Simulation summary

Calculations on thermal ALD of Ru on Ru(0001) from Ru(PF3)5, then O2 (doses: 10 Pa for 2 s then 100 Pa for 10 s, with 5 s purges) with a mean-field microkinetic model on r²SCAN+rVV10//rev-vdW-DF2 (worse than guessing on published processes) (remark: this model missed its lab check; self-limited growth) yield a net per-cycle Ru growth at 400 °C of 1.9 atoms/nm².